| compound | space group | method | result |
|---|---|---|---|
| Ba2SrCaAu | P4/mmm | r2SCAN | Ba 5p PDOS per atom integrated over occupied states 6.0; centre of gravity of the occupied Ba 5p states with respect to the Fermi energy -14.54 eV; Au 5d PDOS per atom integrated over occupied states 9.8; centre of gravity of the occupied Au 5d states with respect to the Fermi energy -5.07 eV |
| CdBrCl | P3m1 | r2SCAN+rVV10 | Cd 4d PDOS per atom integrated over occupied states 10; VBM-referenced center of mass of the occupied Cd 4d partial DOS -6.89 eV; Br 4p PDOS per atom integrated over occupied states 5.6; VBM-referenced center of mass of the occupied Br 4p partial DOS -1.27 eV; Cl 3p PDOS per atom integrated over occupied states 5.7; VBM-referenced center of mass of the occupied Cl 3p partial DOS -1.94 eV |